DFT results

At the r²SCAN level, a (112̄0)-oriented IrCo₄Ni₂ surface (R3m) (film thickness 3.8 Å) shows a work function of 4.34 eV. According to LDA, a (110)-oriented IrCoGe₂ surface (Fm3̄m) (film thickness 6.3 Å) has a work function of 4.88 eV. According to LDA, Ta_Nb in Nb₂In (I4/mmm) (sublattice concentration 1/18) (remark: doubtful: it includes the strain energy of another functional's geometry) has a substitution energy of 0.12 eV. According to r²SCAN, a (100)-oriented Nb₂Pd surface (Fmmm) (film thickness 7.2 Å) has a work function of 3.76 eV. At the HSE06 level, LiCuRuBr₆ (R3) shows a computed band gap of 0.00 eV. According to SCAN0, NaCaInF₆ (P3) has a computed band gap of 7.93 eV. According to r²SCAN+SOC, a (010)-oriented Ge₃Se₄ surface (C2/m) (film thickness 3.7 Å) (remark: doubtful) has a density of states within about 0.2 eV of the Fermi level of 0.269 states/eV per atom. At the PBEsol+DMFT level, a (100) thin film of Mn₂Hg₅ (thickness ≈ 10 Å, Au substituted for the outermost Hg) shows a largest lasting moment of a d shell in the paramagnet of 3.813 μB and a largest instantaneous moment of a d shell of 3.881 μB. According to MACE-MPA-0 (machine-learned potential), the (100) surface of Sc2S2Se (Immm) (14.9 Å film) has a surface energy of 0.93 J/m2. According to WC, a (111)-oriented Pd₆Zn₂B surface (Fm3̄m) (film thickness 9.1 Å) has a work function of 4.69 eV. At the r²SCAN level, a (100)-oriented K₂TlBr₃ surface (Immm) (film thickness 9.3 Å) shows an electron affinity of 1.38 eV. At the HSE06+D3(BJ) level, NbSn2TeS3Se2 (Cm) shows a density of states within about 0.4 eV of the Fermi level of 0.179 states/eV per atom. According to PBEsol, the (100) surface of VO (P4/nmm) (7.0 Å film) has a surface energy of 1.11 J/m2. According to r²SCAN+D3(BJ)-ATM, a (010)-oriented ordered Mg₀.₂Zn₀.₈Se₀.₈Te₀.₂ surface (Imm2) (film thickness 6.1 Å) has a computed band gap of 1.96 eV. At the PBEsol level, Cu₂GaAsSe₄ (I4̄2m) shows a computed band gap of 0.00 eV. At the HSE06 level, RhBi₄ (P4/nbm) shows a density of states within about 0.2 eV of the Fermi level of 0.475 states/eV per atom. According to PBEsol, CoNi₆Sb (P4/mmm) has a volume of 11.5 Å³/atom. According to PBEsol, neutral Va_Mg in MgTiPt₆ (P4/mmm) (simulation box of 32 atoms) has a density of states within about 0.4 eV of the Fermi level of 0.659 states/eV per atom. According to WC, a neutral W vacancy (site 6 of 6) in ZrTaW14 (Cmmm) (32-atom cell) has a density of states within about 0.4 eV of the Fermi level of 0.520 states/eV per atom. At the PBEsol level, Mo_Ge in Ge₂As₂Te₅ (P3̄m1) (sublattice concentration 1/8) (remark: doubtful: the moment doesn't fit the electron count, so bands are partly filled on this k-mesh) shows a net spin moment of the cell of 3.086 μB and a largest spin moment on one atom of 2.667 μB. According to r²SCAN+D3(BJ)+SOC, Bi_Cd in AgCd₂AlO₄ (I4̄2m) (sublattice concentration 1/8) has a substitution energy of 1.38 eV. At the r²SCAN level, Cu_Fe in FeNiSnO₄ (Imma) (sublattice concentration 1/4) (remark: doubtful: the average over energy may be far from the value at the Fermi level itself, and can even change the other way) shows a density of states within about 0.4 eV of the Fermi level of 0.307 states/eV per atom. At the MS1 level, ordered Zr₀.₅Ti₀.₅IrCoZn (P4̄m2) (remark: doubtful: the average over energy may be far from the value at the Fermi level itself, and can even change the other way) shows a density of states within about 0.4 eV of the Fermi level of 0.304 states/eV per atom. According to r²SCAN, Cd_Si in hexagonal diamond Si (P6₃/mmc) (sublattice concentration 1/48) (remark: doubtful: the moment doesn't fit the electron count, so bands are partly filled on this k-mesh) has a net spin moment of the cell of 1.321 μB and a largest spin moment on one atom of 0.102 μB. At the HSE06 level, Sb_Mg in MgLaNO (Pca2₁) (sublattice concentration 1/8) shows a substitution energy of 5.11 eV. At the HISS level, Sc₄CNSe₂ (P2/m) shows a density of states within about 0.4 eV of the Fermi level of 0.230 states/eV per atom. At the optPBE-vdW level, La substituting for Pu (6-fold site) in Pu5Os3 (C2/c) (1 in 20) shows a density of states within about 0.4 eV of the Fermi level of 2.720 states/eV per atom, a spin polarisation near the Fermi level of 74.67 %, a net spin moment of the cell of 91.94 μB and a largest spin moment on one atom of 5.003 μB. At the DSH level, Al_W in WO₃ (P4̄2₁m) (sublattice concentration 1/8) (remark: doubtful) shows a computed widest gap near the Fermi level of 2.176 eV. Experimentally, undoped WO3 (phase not stated) has a band gap of 2.7 eV (indirect, approximate). According to HSE06, Pd₃Zn₂O₈ (C2/m) has a shortest distance between two atoms of 1.950 Å. According to HSEsol, a (010)-oriented RuSbAs surface (P2₁/c) (film thickness 6.4 Å) has a computed smallest direct gap of 0.587 eV. According to HSE06, Pt_Ag in Mg₄PdAg₂ (R3̄m) (sublattice concentration 1/8) has a substitution energy of -1.75 eV. At the r²SCAN+rVV10 level, neutral Scᵢ in CsScS₂ (R3̄m) (simulation box of 28 atoms) (remark: doubtful: the moment doesn't fit the electron count, so bands are partly filled on this k-mesh) shows a net spin moment of the cell of 2.263 μB and a largest spin moment on one atom of 0.459 μB.